Calculated properties

1. cubic Ge (Fd-3m, No. 227), in shear on (111) along [11-2], other stresses relaxed: r2SCAN length of the most stretched Ge–Ge bond at 0% shear strain 2.460 Å, length of the most stretched Ge–Ge bond at 1.4% shear strain 2.464 Å, length of the most stretched Ge–Ge bond at 3.5% shear strain 2.470 Å, length of the most stretched Ge–Ge bond at 7% shear strain 2.478 Å, length of the most stretched Ge–Ge bond at 10.5% shear strain 2.488 Å, length of the most stretched Ge–Ge bond at 14% shear strain 2.496 Å